DFT results

We ran MACE-MPA-0 (machine-learned potential) on a Sn_In center in HfIn2 (P4/mmm, tetragonal) (1 in 16) and found that its substitution energy is -0.27 eV.

When a Ge_N center (3-fold site) in HgCN2 (P21/c, monoclinic) (1 in 16) is calculated with rMS-RPBEl (remark: doubtful: it includes the strain energy of another functional's geometry), the substitution energy is 0.14 eV.